Calculated properties

DFT-PBEsol gives Ta2TiN3 (Amm2, orthorhombic) a density of states N(E) averaged over approximately EF ± 0.2 eV of 0.492 states/eV per atom, an isotropic shear modulus μ (Hill approximation) of 219.7 GPa, an E_VRH of 537.5 GPa, an intraband plasma frequency ωp (isotropic average) of 3.413 eV, a ρ × λ (directional average) of 13.68 10⁻¹⁶ Ω m² and a polycrystalline Poisson's ratio ν (Hill average) of 0.223.
HSE06+D3(BJ) gives 3R-TaS2 (ε_[0001] = -2%, uniaxial) a density of states N(E) averaged over approximately EF ± 0.2 eV of 0.584 states/eV per atom, a mean magnitude of the group velocity on the Fermi surface of 3.518 10⁵ m/s, an energy difference ΔE with respect to the unstrained lattice of 2.064 meV/atom and a uniaxial tensile stress (negative in compression) of -1.852 GPa.
rVV10 gives HfPtSe3Te (P3m1, trigonal) (biaxial ε∥ = -0.75%, (0001) plane) a density of states N(E) averaged over approximately EF ± 0.2 eV of 0.174 states/eV per atom, an energy difference ΔE with respect to the unstrained lattice of 1.183 meV/atom and an average of the two in-plane principal stresses (tension taken as positive) of -0.972 GPa.
vdW-DF3-opt2 gives ordered Sn0.25Ge0.75 (R3m, rhombohedral) (biaxial ε∥ = +0.5%, (0001) plane) a density of states N(E) averaged over approximately EF ± 0.2 eV of 0.080 states/eV per atom.
r²SCAN+SOC predicts that Mg4Cu3Ga (P4/mmm, tetragonal) has a density of states N(E) averaged over approximately EF ± 0.2 eV of 0.273 states/eV per atom.
TM gives CoNiRu4 (P4/mmm, tetragonal) a density of states N(E) averaged over approximately EF ± 0.2 eV of 1.180 states/eV per atom.
MS2 predicts that VRh3Ga2 (P4/mmm) has a density of states N(E) averaged over approximately EF ± 0.2 eV of 0.463 states/eV per atom.
hybrid DFT (HSE06) gives Fe5Ni (P4/mmm) (+1.5% uniaxial strain along [001]) (remark: not the ground state) a density of states N(E) averaged over approximately EF ± 0.2 eV of 0.392 states/eV per atom, a spin polarisation near the Fermi level of -39.74 %, a maximum local spin moment of 3.234 Bohr magnetons, an energy difference ΔE with respect to the unstrained lattice of 1.408 meV/atom and a uniaxial tensile stress (negative in compression) of 2.282 GPa.
r²SCAN+SOC gives NbVW (P-3m1, trigonal) a density of states N(E) averaged over approximately EF ± 0.2 eV of 1.106 states/eV per atom.
SCAN gives Hf4SiC2P (P-6m2, hexagonal) a density of states N(E) averaged over approximately EF ± 0.2 eV of 0.298 states/eV per atom.
LAK predicts that CuSnPTe (R3m, rhombohedral) has a density of states N(E) averaged over approximately EF ± 0.2 eV of 0.187 states/eV per atom and a mean magnitude of the group velocity on the Fermi surface of 3.884 10⁵ m/s.
DFT (r2SCAN) gives TaSi2CGe2 (Imm2, orthorhombic) a density of states N(E) averaged over approximately EF ± 0.2 eV of 0.311 states/eV per atom.
optB86b-vdW gives BaAu2BAs (I4mm) (on the lattice of BaIr2BAs) a density of states N(E) averaged over approximately EF ± 0.2 eV of 0.487 states/eV per atom.
DFT-PBEsol predicts that Y2TiNiCu2Al3 (Amm2, orthorhombic) has a density of states N(E) averaged over approximately EF ± 0.2 eV of 0.890 states/eV per atom, an isotropic shear modulus μ (Hill approximation) of 29.73 GPa, an E_VRH of 81.30 GPa, a polycrystalline Poisson's ratio ν (Hill average) of 0.367, a polycrystalline longitudinal elastic wave velocity vl of 5.145 km/s and a transverse sound velocity vt of the polycrystalline aggregate of 2.356 km/s.
MS0 predicts that Sc3SbSe2 (Immm, orthorhombic) (0.5 GPa) has a density of states N(E) averaged over approximately EF ± 0.2 eV of 0.507 states/eV per atom.
MN15-L gives LiSrZnF6 (P312, trigonal) a density of states N(E) averaged over approximately EF ± 0.2 eV of 1.009 states/eV per atom.
r²SCAN-L predicts that Hf2CrN (R-3m, rhombohedral) has a density of states N(E) averaged over approximately EF ± 0.2 eV of 0.983 states/eV per atom, a mean magnitude of the group velocity on the Fermi surface of 2.606 10⁵ m/s, a spin polarisation near the Fermi level of -16.91 % and a maximum local spin moment of 3.272 Bohr magnetons.
DFT (LDA) predicts that RhIn2 (Fm-3m, cubic) has a density of states N(E) averaged over approximately EF ± 0.2 eV of 0.501 states/eV per atom, a mean magnitude of the group velocity on the Fermi surface of 8.646 10⁵ m/s, an isotropic shear modulus μ (Hill approximation) of 32.29 GPa, an E_VRH of 88.80 GPa, a single-crystal elastic constant C11 of 160.2 GPa and a single-crystal elastic constant C12 of 97.47 GPa.
hybrid DFT (HSE06) gives ScZn2 (P6/mmm, hexagonal) (biaxial ε∥ = -3%, (0001) plane) a density of states N(E) averaged over approximately EF ± 0.2 eV of 0.468 states/eV per atom, a mean magnitude of the group velocity on the Fermi surface of 6.319 10⁵ m/s, an energy difference ΔE with respect to the unstrained lattice of 23.01 meV/atom and an average of the two in-plane principal stresses (tension taken as positive) of -7.130 GPa.
DFT (r2SCAN) gives PtCo2Pd (P4mm) (on the lattice of FeCo2Pd) (remark: doubtful: it relaxed to a cell whose proportions differ from the given one's by over 8%) a density of states N(E) averaged over approximately EF ± 0.2 eV of 0.804 states/eV per atom, a mean magnitude of the group velocity on the Fermi surface of 3.783 10⁵ m/s, a spin polarisation near the Fermi level of -66.71 % and a maximum local spin moment of 2.121 Bohr magnetons.
DFT (r2SCAN) predicts that Ta2Nb2GeSi (P4mm) has a density of states N(E) averaged over approximately EF ± 0.2 eV of 0.458 states/eV per atom, an intraband plasma frequency ωp (isotropic average) of 4.567 eV, a Drude ħω_p (ab-plane component) of 5.063 eV, a Drude plasma energy ħω_p along the c axis of 3.362 eV, a ρ × λ (directional average) of 13.58 10⁻¹⁶ Ω m² and a bulk resistivity × MFP, basal plane of 11.71 10⁻¹⁶ Ω m².
DFT-PBEsol gives V2B3 (Cmcm) a density of states N(E) averaged over approximately EF ± 0.2 eV of 0.386 states/eV per atom.
PBEsol+SOC gives Ti2PtAuIn2 (P-6m2) a density of states N(E) averaged over approximately EF ± 0.2 eV of 0.821 states/eV per atom.
DFT (LDA) gives TaRuCoCu (F-43m, cubic) a density of states N(E) averaged over approximately EF ± 0.2 eV of 1.230 states/eV per atom and a mean magnitude of the group velocity on the Fermi surface of 2.277 10⁵ m/s.